SiO2(101) (α-cristobalite, single SiOH: 4.9 nm⁻²), Hf atom (in C8H21HfN2O; bonded to O and 2 N, and to 2 O of the surface) of the adsorbed product of the step O-Hf(NEt2)3* + H2O → O-Hf(NEt2)2(OH)* + HNEt2 (earlier: Hf(NEt2)4 binds at O-H and loses NEt2 as HNEt2), coverage 0.61 × 10¹⁴ cm⁻² by HSE06 ΔSCF on r2SCAN+rVV10 geometries (remark: not checked against measurements; the product may have lower forms; less sure for a transition metal in a compound) => core-level Hf 4f7/2 binding-energy shift (relative to Hf bonded to 4 N in gaseous Hf(NEt2)4) 1.06 eV